{"formula": "Ba₂Pd₂Al intermetallic", "sg": "Fdd2", "xc": "r²SCAN", "interband imaginary permittivity ε″ at 0.5 eV": 43, "interband imaginary permittivity ε″ at 0.75 eV": 41, "interband imaginary permittivity ε″ at 1 eV": 34, "interband imaginary permittivity ε″ at 1.25 eV": 23, "interband imaginary permittivity ε″ at 1.5 eV": 21, "interband imaginary permittivity ε″ at 2 eV": 11}
{"formula": "Sn₄TeSe₄", "sg": "I4/m", "xc": "r²SCAN+rVV10", "N_5s(EF) of Sn in states/(eV·Sn atom)": 0.24, "N_5p(EF) of Sn in states/(eV·Sn atom)": 0.14, "N_5s(EF) of Te in states/(eV·Te atom)": 0.022, "N_5p(EF) of Te in states/(eV·Te atom)": 0.47, "N_4p(EF) of Se in states/(eV·Se atom)": 0.39}
{"formula": "Y₃Au₂Ga intermetallic", "sg": "P4/mmm", "xc": "r²SCAN", "electron occupation of the 4d subshell per yttrium atom": 2.1, "EF-referenced center of mass of the occupied Y 4d partial DOS [eV]": -2.54, "electron occupation of the 5d subshell per gold atom": 9.6, "EF-referenced center of mass of the occupied Au 5d partial DOS [eV]": -5.07, "electron occupation of the 4s subshell per gallium atom": 1.2, "EF-referenced center of mass of the occupied Ga 4s partial DOS [eV]": -6.39}
{"formula": "Cu₁₀Zn₂Sb₄S₁₃", "sg": "I4̄2m", "xc": "r²SCAN", "electron occupation of the 5p subshell per antimony atom": 2.7, "electron occupation of the 3p subshell per sulfur atom": 4.8, "normalized first moment of the occupied S 3p projected density of states about the VBM [eV]": -4.16}
{"formula": "InICl₂", "sg": "C2/m", "xc": "r²SCAN+rVV10 shifted to the HSE06 gap", "refractive index at 589 nm in a direction 36° from the a axis": 1.95, "index of refraction for b-polarized light (589 nm)": 2.10, "refractive index (589 nm, 48° from c)": 2.13}
{"formula": "Ca4Zn3Ga", "sg": "R-3m", "xc": "r²SCAN", "reflectivity at 450 nm [%]": 60, "reflectivity at 550 nm [%]": 54, "reflectivity at 633 nm [%]": 55, "reflectivity at 650 nm [%]": 56}
{"formula": "RbLi(NH₂)₂", "sg": "Pnma", "xc": "r²SCAN+rVV10", "electron effective mass [m₀]": 0.49}
{"formula": "Co₄B₆O₁₃", "sg": "I4̄3m", "xc": "r²SCAN+U", "modulus of rigidity [GPa]": 93.8, "elastic modulus (E) [GPa]": 243, "Poisson ratio (ν)": 0.29, "calculated density [g/cm^3]": 4.02, "bulk modulus B [GPa]": 197, "universal anisotropy index A^U": 0.04}